Within r2SCAN meta-GGA, a thin (11-20)-oriented layer of CuSr (approximately 8 Å thick, with Au on the outermost Cu sites) is found to have a work function Φ of 3.0 eV.
Within r2SCAN meta-GGA, the (110) facet of PtRhGe [F-43m] (4.1 Å slab) is found to have a work function Φ of 5.1 eV.
Within DFT (PBEsol), the (11-20) facet of Co4Rh3 [R3m] (6.5 Å slab) is found to have a work function Φ of 4.6 eV.
Within HSE06 hybrid DFT, the (10-10) facet of Sc2As [P-62m] (6.3 Å slab) is found to have a work function Φ of 3.5 eV.